Computed values

r2SCAN gives HoNiC2 (holmium nickel carbide) (Amm2) (remark: 4f levels left out) a calculated energy gap of 0.00 eV.
r2SCAN predicts that intermetallic YAu6Sn (C2/m) has a tin 5p occupation number per atom of 2.9 and a mean energy of the filled tin 5p states measured from the Fermi level of -4.16 eV.
r2SCAN predicts that LaNb2N4 (lanthanum niobium nitride) (Cmcm) has an interband contribution to ε2 at 3 eV of 9.1 and an interband contribution to ε2 at 5 eV of 9.1.
r2SCAN predicts that TaFeB (P-62m) has a ΔHf of -0.56 eV atom⁻¹.
r2SCAN+rVV10 gives C2H4N4S (P2_1/c) a nearest-neighbour H–N distance of 1.01 Å, a nearest-neighbour C–N distance of 1.32 Å and a nearest-neighbour N–S distance of 1.67 Å.
r2SCAN gives intermetallic W5Mo7 (C2/m) a real part of the dielectric function at 633 nm of 3.7 and an optical dielectric constant (imaginary part, 633 nm) of 30.
r2SCAN predicts that intermetallic Ba2Ag3Au (Fmmm) has a calculated SOC-corrected band gap of 0.00 eV.
r2SCAN predicts that intermetallic Pd2Hg5 (P4/mbm) has an interband contribution to ε2 at 0.5 eV of 102, an interband contribution to ε2 at 0.75 eV of 75, an interband contribution to ε2 at 1 eV of 39, an interband contribution to ε2 at 1.25 eV of 21, an interband contribution to ε2 at 1.5 eV of 14 and an interband contribution to ε2 at 2 eV of 12.
r2SCAN+rVV10 predicts that Sr2NiRhGe2 (strontium nickel rhodium germanide) (Ibam) has a position of the reflectivity dip of 480 nm and a reflectivity at the dip of 34 %.
r2SCAN gives intermetallic Ca2IrGa2 (C2/m) an elastic stiffness constant C44 of 36.1 GPa, an elastic stiffness constant C55 of 24.5 GPa, an elastic stiffness constant C66 of 34.2 GPa, an elastic stiffness constant C15 of -6.5 GPa, an elastic stiffness constant C25 of 6.1 GPa and an elastic stiffness constant C35 of -3.9 GPa.
r2SCAN gives BCsO3Rb2 (Pmmn) an E(VB) − E(VB−1) of 0.00 eV.
r2SCAN with spin–orbit coupling gives La2BiRhO6 (lanthanum bismuth rhodium oxide) (P2_1/c) a valence-band spin splitting of 0.00 meV, a valence-band spin-splitting constant of 0.00 eV Å, a conduction-band spin splitting of 0.00 meV and a spin-splitting parameter α of the conduction band of 0.00 eV Å.
r2SCAN gives Ac2F2SSe (P-3m1) a Bader volume averaged over Ac sites of 22.8 Å3, a Bader volume averaged over Se sites of 34.0 Å3, a Bader volume averaged over S sites of 29.6 Å3 and a Bader volume averaged over F sites of 12.6 Å3.
r2SCAN predicts that Sr2Rh4Sn3As (strontium rhodium tin arsenide) (P-4m2) has a nearest-neighbour Rh–As distance of 2.57 Å, a nearest-neighbour Rh–Sn distance of 2.57 Å and a nearest-neighbour Sr–Sn distance of 3.42 Å.
r2SCAN predicts that Na3Pa2TiSe6 (sodium protactinium titanium selenide) (C2/m) has a Pa spin moment magnitude (with SOC) of 1.07 Bohr magnetons and a Ti spin moment magnitude (with SOC) of 1.38 Bohr magnetons.
r2SCAN predicts that intermetallic Mo2Al13 (P-1) has a bare intraband plasma frequency ħω_p of 3.46 eV, a smallest eigenvalue of the unscreened plasma frequency tensor of 2.49 eV, a lowest-energy plasmon of 17.16 eV, a solar absorptance at zero transmittance of 40 %, a luminous transmittance of a 10 nm thick film of 10 % and a hyperbolic window width of 0.00 eV.